In the lab, K2GeF6 (cubic, Fm-3m) shows a density of 3.01 g/cm³. With DFT-r2SCAN, we obtain for hexagonal K₂GeF₆ (P6₃mc, No. 186) a density of 3.38 g/cm³, an energy above competing phases of -64 meV/atom and a cohesive energy of 4.20 eV/atom.

With DFT-r2SCAN, we obtain for FeZn₂H₆ (Fm3̄m, No. 225) a density of 5.35 g/cm³, an energy above competing phases of 120 meV/atom and a cohesive energy of 2.29 eV/atom.